First-principles data

With r2SCAN meta-GGA, we obtain for the (112) facet of Sn₂Cu₅Te₇ (C2, no. 5) (remark: on the Te side of (112), next to Cu and Te) a DFT-r2SCAN energy of side-by-side H₂ dissociation products of 0.54 eV.